the Si vacancy on Si-terminated B20 RhSi(110), ideal cut, lowest-energy termination
functional: r²SCAN + transition-state theory with r²SCAN vibrations
remark: this method missed its lab check on pure metals' adatoms; a lower path may exist
lg D_defect (D in cm²/s, 300 °C, ⊥ [001]): -20.0
log10 of the surface diffusion coefficient for mass transport times layer thickness, δD_s in cm³/s, at 100 °C across [001] for the stoichiometric crystal: -47.3
log10 of the surface diffusion coefficient for mass transport times layer thickness, δD_s in cm³/s, at 300 °C across [001] for the stoichiometric crystal: -34.4
log10 of the surface diffusion coefficient for mass transport times layer thickness, δD_s in cm³/s, at 400 °C across [001] for the stoichiometric crystal: -30.8

single Al vacancy on CuAl(20-1) (C2/m structure, Al/Cu termination), ideal cut, cell with β = 125°
functional: RPBE + transition-state theory with r²SCAN vibrations
remark: the same calculation in r2SCAN missed its lab check on pure metals' adatoms; a lower form of the defect may exist; another, rearranged cut of this plane is lower; this ideal face wouldn't be stable in equilibrium
log₁₀(D∥ / cm² s⁻¹) of the defect at 300 °C, parallel to [0-10]: -9.0
log10 surface mass diffusivity δD [cm³/s], stoichiometric crystal, [0-10] direction, 100 °C: -31.3
log10 surface mass diffusivity δD [cm³/s], stoichiometric crystal, [0-10] direction, 300 °C: -23.7
log10 surface mass diffusivity δD [cm³/s], stoichiometric crystal, [0-10] direction, 400 °C: -21.6